DFT results

[r²SCAN] amorphous InGaZnO4 of low density (4.75 g/cm³), Zn atom (neighbours O at 1.89, 1.90, 2.03 and 2.04 Å; nearest metal In at 2.87 Å; 7.02 Å from the defect) at an O vacancy holding one H (charge 0; as H on metal; the missing O was bonded to 1 In, 1 Ga and 1 Zn; nearest metals In at 2.1 Å, Zn at 2.1 Å, Ga at 3.0 Å, Ga at 3.5 Å and Zn at 3.7 Å) (remark: a learned potential made the glass; this form is never the stable one in HSE06): Ns↑ − Ns↓ in the atom's PAW sphere = 0.001 electrons, p contribution to the atom's net spin in its projector augmented-wave (PAW) sphere = 0.002 electrons, local d spin magnetization in the PAW sphere = 0.005 electrons